* aluminum nitride (AlN), point defect Sr_Al, spin-3/2 center with charge +2, near-Cs symmetry: DD-PBE0 on HSE06 geometries (remark: the ground state is unsure) net spin on all the Al atoms -0.01 electrons, net spin on all the N atoms 2.86 electrons, net spin on all the Sr atoms 0.15 electrons
* ferroelectric orthorhombic hafnium oxide, point defect Ta_Hf, charge -1, spin 1, about C1 symmetry, nucleus: Hf with 7 O at 2.05 to 2.26 Å, 3.51 Å from the atom with the most spin: PBEsol on HSE06 geometries (remark: hardly checked against measurements for such a metal; the electron may be partly the host's own; the isotropic part lacks core polarization) isotropic ¹⁷⁷Hf hyperfine coupling a 5.51 MHz, axial ¹⁷⁷Hf hyperfine coupling b (A∥ = a + 2b) 0.22 MHz
* bare, unpassivated (100) MgO, Si atom (in Cl3Si; bonded to 3 Cl, and to Mg of the surface) of the adsorbed product of the step Si2Cl6 → SiCl3* + SiCl3* (SiCl3 = trichlorosilyl), adsorbate coverage of 0.71 per nm²: PBEsol ΔSCF on r²SCAN+rVV10 geometries (remark: not checked against measurements; the product may have lower forms) core-level Si 2p3/2 binding-energy shift (relative to Si bonded to 3 Cl and Si in gaseous Si2Cl6) -3.34 eV
* NH-precovered Mo(110) (10.7 NH per nm²) with adsorbed (CH3)2NNH2, 1.12 nm² of surface per periodic cell: optB88-vdW//rev-vdW-DF2 (remark: the same calculation in rev-vdW-DF2 missed its lab check on clean surfaces; it binds differently on the clean surface) change in adsorption energy from the clean surface (positive if weaker) 1.08 eV
* a-GaZnO (Ga:Zn = 1:1), O atom (bonded to 1 Ga and 3 Zn at 1.84 to 2.10 Å), sample 6, generated by quenching, no defect introduced: LAK on r²SCAN geometries (remark: such values missed their lab check; a learned potential made the glass) quadrupole coupling C_Q of ¹⁷O -1.34 MHz
* low quartz (silica), Sn_Si-Cu_i complex, lowest-energy configuration for each charge state: DFT-HSE06 (remark: the supercell may bias an open shell's anisotropy; not checked against measurements) transition level above the valence band top at a hydrostatic volume change of -1.5% (+2/+1) 1.646 eV, transition level above the valence band top at a hydrostatic volume change of +1.5% (+2/+1) 1.565 eV, transition level above the valence band top at -2% biaxial strain in the (001) plane (+2/+1) 1.662 eV, transition level above the valence band top at +2% biaxial strain in the (001) plane (+2/+1) 1.526 eV, transition level above the valence band top at -1% strain under uniaxial stress along [100] in the most favourable orientation (+2/+1) 1.624 eV, transition level above the valence band top at +1% strain under uniaxial stress along [100] in the most favourable orientation (+2/+1) 1.601 eV
* (2×2)-O/Ru(0001) (0.25 ML, hcp hollow), surface Ru atom (bonded to 9 Ru, and to Cl of the adsorbate; 1.2 Å below the adsorbate-free surface's top heavy atom; one of 3 alike) beside the adsorbed product of the step Si2Cl6 → SiCl3* + SiCl3* (SiCl3 = trichlorosilyl), adsorbate coverage of 0.99 per nm²: RPBE ΔSCF on r²SCAN+rVV10 geometries (remark: its lab check passed, but had no case like this; the product may have lower forms) core-level Ru 3d5/2 binding energy (from the Fermi level, calibrated to one measured line) 279.67 eV, core-level Ru 3d5/2 binding-energy shift (relative to the substrate's own line) -0.32 eV
* wurtzite GaN (P63mc), Au on Ga's site, charge +1, 3 unpaired electrons: r²SCAN + T-matrix (remark: not checked against measurements; the defect's scattering is probably a little low; a charged defect's resonance can depend on the cell's size; leaves out scattering by the defect's spin or reorientation) lowest resonant phonon-scattering frequency (sharp or broad, from the scattering phase shifts) 2.2 THz
* Ce-doped ZnO (P63mc, 2.78% of Zn sites substituted, 1.2×10²¹ cm⁻³), neutral-dopant supercell, cell held at the pristine r2SCAN lattice, mirror-only site symmetry, spin-orbit coupling omitted: HSE06 on r²SCAN geometries (remark: not checked against measurements; another form is close in energy, and other methods may prefer it) shift of the valence band edge on doping (aligned at the host's cores) -0.020 eV, spectral weight kept by the valence band edge 90 %, share of the valence band edge on Ce 0.1 %, shift of the conduction band edge on doping (aligned at the host's cores) -0.027 eV, spectral weight kept by the conduction band edge 79 %, share of the conduction band edge on Ce 11 %
* zinc oxide (ZnO), N_O-Va_Zn complex, spin magnetic moments of 0 and 1 μB in charge states +3 and +2, respectively, metastable in charge state +2: HISS (remark: it has rearranged away from the named sites; the same atoms are lower as another defect; one charge is never the lowest (negative U); from an extrapolated curve; such values missed their lab check) relaxation energy (charge +2, from the geometry of charge +3) 1.73 eV, Huang Rhys factor (charge +2, from the geometry of charge +3) 51
* a-GaZnO (Ga:Zn = 2:1), O atom (bonded to 2 Ga and 1 Zn; 3.73 Å from the defect) at interstitial H (charge -1; as a hydroxyl; nearest metals Ga at 2.4 Å, Zn at 2.5 Å, Zn at 3.1 Å, Ga at 3.1 Å and Zn at 3.2 Å): HSE06 on r²SCAN geometries (remark: such values missed their lab check; a learned potential made the glass; it may ionize in a larger cell; metals trap two of the electrons) quadrupole coupling C_Q of ¹⁷O 5.57 MHz
* HZO (HfZrO4) (No. 4), point defect K_i, atomically ordered alloy: DFT-r2SCAN (remark: this charge state isn't settled) distance from the K atom to its nearest neighbour, O (charge -1) 2.27 Å, distance from the K atom to its nearest neighbour, O (charge -4) 2.23 Å, distance from the K atom to its nearest neighbour, O (charge -5) 2.23 Å
* beta-gallium oxide, point defect Co_Ga, on Ga bonded to 6 O at 2.00 Å on average, magnetization 2 μB per cell at charge 0 and 3 μB per cell at charge -1, not the lowest-energy form at charge 0: DFT-HSE06 (remark: a lower electronic state was found) mass-weighted displacement ΔQ between the charge states (0/-1) 1.91 amu^½ Å, largest displacement of an atom between the charge states (0/-1) 0.20 Å
* a-InZnO (In:Zn = 5:1), In atom (neighbours O at 2.02, 2.05, 2.11, 2.22 and 2.23 Å; nearest metal In at 3.26 Å; 2.85 Å from the defect) at interstitial H (charge +1; as a hydroxyl; nearest metals In at 2.6 Å, In at 2.8 Å, In at 2.9 Å, In at 2.9 Å and In at 3.1 Å): HSE06 ΔSCF on r²SCAN geometries (remark: not checked against measurements; a learned potential made the glass; without the cell's charged background, about 0.2 eV higher per unit of positive charge) core-level In 3d binding-energy shift (relative to its element's mean in the defect-free film) 0.32 eV
* bare Al(111), O atom (bonded to H and C, and to Al of the surface) of intact adsorbed HCOOH, coverage 0.91 per nm²: r²SCAN on r²SCAN+rVV10 geometries Bader charge of O (ground state) -1.28 e, Bader charge of O (with the core hole, counting its charge) -0.85 e, adsorbate's gain of Bader electrons with the core hole (which overstates the charge transfer) 0.45
* Ge(100)-p(2×2) (clean, buckled dimers), surface Ge atom (bonded to 3 Ge, and to Cl of the adsorbate; 0.4 Å below the adsorbate-free surface's top heavy atom) beside reacted GeCl4 (split into Cl2Ge (on Ge) and 2 × Cl (on Ge)), adsorbate coverage of 0.78 per nm²: r²SCAN+rVV10 (remark: other products may be lower) shortest bond length Ge-Ge 2.46 Å, longest bond length Ge-Ge 2.60 Å, bond length Ge-Cl (to the adsorbate) 2.21 Å